First-principles data

Task: estimate the RPBE at r2SCAN's lattice result for Sc on Si's site next to interstitial F in 4H-SiC (space group P63mc) (4H polytype, charge +1, Cs symmetry).
Answer: length of the defect's F-C bond 1.472 angstrom

Task: estimate the r2SCAN+rVV10 result for an F atom (in a molecule with no bond to the surface; bonded to C; one of 3 alike) of intact adsorbed CF3COOH on (2×1)-reconstructed Si(100) surface with one Si–OH and one Si–H per dimer, all Si–OH on the same side of the row (coverage 0.85 per nm²) (remark: the surface is metastable, as it has a lower form; at best metastable, as a reacted form is lower).
Answer: bonded F–C distance 1.34 angstrom and Δz above the uppermost heavy atom of the adsorbate-free surface 2.5 angstrom

Q: What does r2SCAN+rVV10 give for an F atom (bonded to C; one of 6 alike) of intact adsorbed hexafluoroacetylacetone (enol) on hydroxylated monoclinic HfO2(-111) slab carrying 2.3 terminal OH groups, 2.3 bridging OH groups and 2.3 H2O molecules per square nanometer of surface (coverage 0.76 per nm²) (remark: at best metastable, as a reacted form is lower; a bond of the surface opens)?
A: The bonded F–C distance is 1.34 angstrom and the Δz above the uppermost heavy atom of the adsorbate-free surface is 1.4 angstrom.